When a Zn atom (neighbours O at 1.90, 1.91 and 1.96 Å; H at 1.71 Å; nearest metal Zn at 2.88 Å; 1.71 Å from the defect) at an O vacancy holding one H (charge -1; as H on metal; the missing O was bonded to 3 In and 2 Zn; nearest metals In at 1.8 Å, Zn at 2.1 Å, In at 2.3 Å, In at 2.8 Å and Zn at 2.9 Å) in amorphous In-Zn oxide (In:Zn = 1:2) is calculated with HSE06 ΔSCF on r2SCAN geometries (remark: not checked against measurements; a learned potential made the glass; it may ionize in a larger cell; metals trap two of the electrons, and in HSE06 such forms are almost never as stable as charge +1; without the cell's charged background, about 0.2 eV higher per unit of positive charge), the Zn 2p chemical shift in binding energy, referenced to the average of all Zn sites in the defect-free film is 0.27 eV. We ran HSE06 ΔSCF on r2SCAN geometries on a Zn atom (neighbours O at 1.89, 1.92, 1.97 and 2.03 Å; nearest metal Zn at 2.81 Å) in gallium zinc oxide (amorphous, 1 Ga per 5 Zn) (defect-free, melt-quenched sample 3) (remark: not checked against measurements; a learned potential made the glass) and found that its Zn 2p chemical shift in binding energy, referenced to the average of all Zn sites in the defect-free film is -0.70 eV.